DFT results

Crystal	Symmetry	System	Method	Remark	Result	observed
Cd₃Hg₂Se₅	Cm	point defect Mg_Cd (site 2 of 2), substituted fraction x = 1/9	AM05	doubtful: it includes the strain energy of another functional's geometry	ΔE_sub -1.2 eV	-
Hf₂Pt₉Bi	P4/mmm	-	optPBE-vdW	-	density of states within about 0.4 eV of the Fermi energy 0.438 states/eV per atom	-
Sc₂IrCo	Fm3̄m	(110) face, slab thickness = 8.9 Å	BEEF-vdW	-	density of states within about 0.2 eV of the Fermi energy 0.804 states/eV per atom; electron spin polarization in an energy window around E_F -27.48 %; maximum site-projected spin moment 0.940 μB	-
Cd4ZnSTeSe3	C2	-	r2SCAN	-	atomic volume 28 Å3/atom	-
AgGaTeSe	I2₁2₁2₁	-	evGW@r2SCAN	-	calculated electronic band gap 0.7 eV	-
Mo₂TaNbAs₆	Cm	-	MACE-MPA-0 (machine-learned potential)	-	Voigt–Reuss–Hill shear modulus 71.37 GPa; modulus of elasticity (Hill average) 179.7 GPa; frequency of the highest optical mode at Γ in the computed cell 262.1 cm-1; ΔH_mix relative to MoNbAs₃ (C2/m) and MoTaAs₃ (C2/m) 1.364 meV/atom; Hill-averaged Poisson ratio 0.259; longitudinal sound velocity v_l (polycrystalline) 5.137 km s⁻¹	-
Cs2Cu3HfF12	R-3m	-	PBEsol	not the ground state; doubtful: the moment doesn't fit the electron count, so bands are partly filled on this k-mesh	maximum site-projected spin moment 0.368 μB	-
YPd₂Si₂	-	thin (100)-oriented layer, approximately 8 Å thick, with Ni on the outermost Pd sites	optB86b-vdW	doubtful	density of states within about 0.2 eV of the Fermi energy 0.593 states/eV per atom	-
AgMnSe₂	R3m	-	r2SCAN	not the ground state	lowest optical phonon frequency at Γ (imaginary shown as negative) 43.04 cm-1	-
PdAuSb₂	P3̄m1	-	MACE-MPA-0 (machine-learned potential)	-	single-crystal elastic constant C44 20.66 GPa; Hill-averaged Poisson ratio 0.390; longitudinal sound velocity v_l (polycrystalline) 3.358 km s⁻¹; aggregate shear-wave velocity V_S 1.427 km s⁻¹; θ_D^el 169.4 K	-
Nb₃S₄	P6₃/m	-	r2SCAN+rVV10	-	density of states within about 0.4 eV of the Fermi energy 0.417 states/eV per atom	-
Sr₂PdAu₅Ga₂	P4mm	-	PBEsol	-	atomic volume 21 Å3/atom	-
Fe₇Co₅Ni₂	P4/mmm	-	PET-OMat-S (machine-learned potential)	-	Voigt–Reuss–Hill shear modulus 50.29 GPa; modulus of elasticity (Hill average) 136.9 GPa; single-crystal elastic constant C11 184.3 GPa; single-crystal elastic constant C12 146.6 GPa; single-crystal elastic constant C13 158.6 GPa; single-crystal elastic constant C33 182.3 GPa	-
hexagonal Pd₂Ge	P6̄2m	-	r2SCAN+SOC	-	atomic volume 15 Å3/atom	-
stannite-type Cu₂ZnGeS₄	-	point defect Mo_Zn, substituted fraction x = 1/5	HSE06	-	calculated width of the largest electronic gap close to E_F 0.666 eV; calculated HOMO-LUMO gap 0.475 eV; net magnetic moment of the simulation cell (spin only) 2 μB; maximum site-projected spin moment 1.175 μB	undoped Cu2ZnGeS4 (stannite, I-42m): band gap = 2.25 eV (300 K, direct)
MoO₃-II	-	point defect Si_Mo, substituted fraction x = 1/8	HSE06	-	calculated width of the largest electronic gap close to E_F 2.274 eV; calculated HOMO-LUMO gap 2.274 eV; net magnetic moment of the simulation cell (spin only) 2 μB; maximum site-projected spin moment 1.100 μB	undoped MoO3 (Pnma): optical gap = 3.0 eV (optical absorption)
LaNiGe	P6₃/mmc	-	r2SCAN	-	a 4.133 Å; cell length c 8.620 Å	-
Sn₃Te	P4/mmm	(110) face, slab thickness = 6.1 Å	HSE06	-	E_vac − E_F 4.6 eV	-
Ba3Sr3Ca	P63/m	(0001) surface, 13.7 Å film	r2SCAN+SOC	doubtful: it includes the strain energy of another functional's geometry	surface energy per unit area 0.4 J/m^2	-
Ba₂Ga₇Sn	P4̄m2	neutral point defect Gaᵢ, 30-site supercell, all Δμ = 0 relative to the elemental phases	r2SCAN	doubtful: two programs disagree under PBEsol	formation enthalpy 2.0 eV	-
La₃CrAlS₇	P6₃	point defect Cl_S (site 1 of 3), substituted fraction x = 1/14	N12	doubtful: the moment doesn't fit the electron count, so bands are partly filled on this k-mesh	net magnetic moment of the simulation cell (spin only) 8.067 μB; maximum site-projected spin moment 3.332 μB	-
Y3Pt2Ni	P21/m	neutral Y vacancy (next to 2 Ni and 5 Pt), 24-atom cell	vdW-DF3-opt2	-	density of states within about 0.4 eV of the Fermi energy 0.630 states/eV per atom	-
Ga₂AlSb₃	P6₃mc	neutral point defect V_Sb (next to 3 Al and 1 Ga), 36 atoms per supercell	r2SCAN0	doubtful	net magnetic moment of the simulation cell (spin only) 1 μB	-
Pt2B	Pnnm	(010) surface, 11.2 Å film	vdW-DF3-opt1	-	calculated electronic band gap 0.0 eV	-
LaZnAs₂	P4/nmm	(100) face, slab thickness = 6.1 Å	PBEsol	-	E_vac − E_F 3.9 eV	-
Mo₂CrRuN₄	P3m1	(112̄0) face, slab thickness = 7.0 Å	MS-B86bl	-	density of states within about 0.2 eV of the Fermi energy 0.565 states/eV per atom	-
MoCu₄	I4/mmm	(110) face, slab thickness = 7.2 Å	HISS	-	E_vac − E_F 4.2 eV	-
In5GaP5As	P3m1	C substituting for P (site 4 of 5), 1 in 20	r2SCAN+rVV10	doubtful	calculated width of the largest electronic gap close to E_F 0.547 eV	-
FePt4Zn	P4/mmm	(110) surface, 7.7 Å film	HSE03	-	net magnetization 0.7 μ_B/atom	-
RhNiP	P4/nmm	(100) face, slab thickness = 5.2 Å	r2SCAN	-	surface energy per unit area 1.9 J/m^2	-
Cd₂HgTe₃	-	thin (010)-oriented layer, film thickness ~14 Å, {110}-oriented with respect to the parent cubic axes, Se in place of the outermost Te	TASK	-	E_vac − E_VBM 5.4 eV	-
Y₆PtIn₂	P6̄2m	point defect Zr_Y (14-fold site), substituted fraction x = 1/18	v2-sregTM	-	density of states within about 0.4 eV of the Fermi energy 1.315 states/eV per atom	-